We ran r2SCAN+rVV10 on ZnSi(OH)₆ (Pc) and found that its enthalpy of formation is -1.57 eV per atom.

When VCr₂Ge (P4₂/mmc) is calculated with r²SCAN, the density ρ is 7.42 g/cc, the E_compound − E_competing phases is 44 meV atom⁻¹, the cohesive energy per atom is 4.02 eV per atom and the electronic DOS g(EF) is 0.49 per eV per atom.

We ran GGA-PBE on Ag₂PtCl₆ (P3̄1m) and found that its net magnetic moment μ is 0.00 μB/atom.

When Fe₃Co (P4/mmm) is calculated with GGA-PBE, the enthalpy of formation is -0.05 eV per atom.

When Cr2WN4 (Fd-3m) is calculated with GGA-PBE, the maximum local moment m_max is 2.17 Bohr magnetons, the volume magnetization μ0M is 0.00 T and the energy of the lowest non-ferromagnetic order relative to the ferromagnetic state is -192 meV per magnetic atom.

We ran r2SCAN disordered spins, mean field on brucite-type Fe(OH)₂ (transition: Néel) and found that its T_N^MFA (disordered-spin method) is 96 K.

When MnRuO₄ (I4₁md) is calculated with HSE, the cell volume per atom is 9.8 Å3/atom.

We ran r2SCAN+rVV10 on Ta4VC5 (C2/m) and found that its enthalpy of formation is -0.68 eV per atom.

We ran r2SCAN+U on La₂NiCoO₆ (P1̄) and found that its density ρ is 6.97 g/cc.

When LaMg₂Pd (Cmcm) is calculated with GGA-PBE, the net magnetic moment μ is 0.00 μB/atom.

We ran r²SCAN on NaY(CO₃)₂ (R3̄c) and found that its computed electronic band gap is 5.24 eV.

We ran GGA-PBEsol on CuV₄Te₄ (I4/m) and found that its net magnetic moment μ is 0.00 μB/atom.

We ran r²SCAN on CrCoB₈ (P2/m) and found that its enthalpy of formation is -0.16 eV per atom.

We ran r2SCAN+rVV10 on Ca₄P₂O (I4/mmm) and found that its enthalpy of formation is -1.93 eV per atom.

When double perovskite Ca₂FeWO₆ is calculated with r2SCAN+U, the cell volume per atom is 11.6 Å3/atom.

When PaON (F4̄3m) is calculated with r²SCAN, the enthalpy of formation is -3.01 eV per atom.

When MgSO₄ (I4̄) is calculated with DD-r2SCANH, the computed electronic band gap is 11.07 eV.

When PbNi₃S₂ (R3̄m) is calculated with r²SCAN, the density ρ is 6.59 g/cc, the cohesive energy per atom is 3.96 eV per atom and the electronic DOS g(EF) is 0.43 per eV per atom.

When W4CrGaB2 (I4/mcm) (no spin) is calculated with r²SCAN, the bulk modulus B is 302 GPa.

When KNaSnSi (C2/c) is calculated with r²SCAN, the enthalpy of formation is -0.16 eV per atom.

We ran r²SCAN on LiEuCl₃ (Cmcm) (remark: the magnetic order is undecided) and found that its maximum local moment m_max is 6.88 Bohr magnetons, its volume magnetization μ0M is 0.74 T and its energy of the lowest non-ferromagnetic order relative to the ferromagnetic state is 0.0 meV per magnetic atom.

When CoMnTeO6 (P-421m) is calculated with r2SCAN+U, the current spin polarization along the optimal direction is 0.0 %, the maximum altermagnetic spin splitting is 0.00 eV and the mean altermagnetic band splitting is 0.000 eV.

When Li₄Ag₂In (C2/m) is calculated with r2SCAN+rVV10, the density ρ is 5.18 g/cc, the cohesive energy per atom is 2.40 eV per atom and the electronic DOS g(EF) is 0.336 per eV per atom.

We ran the Wannier-Mott model (on r2SCAN's masses and permittivity) on Y₃Cu₃Sb₄ (I4̄3d) and found that its computed binding energy of the exciton associated with the optical gap is 0.01 eV.